First-principles data

Co at the Cu position in orthorhombic Cu2FeGeSe4 (Fmm2, No. 42) (1 in 8) was studied in PBEsol, where its density of states within about 0.4 eV of the Fermi level equals 0.471 states/eV per atom, its spin polarisation near the Fermi level equals -9.17 %, its net spin moment of the cell equals 1.806 μB and its largest spin moment on one atom equals 2.928 μB.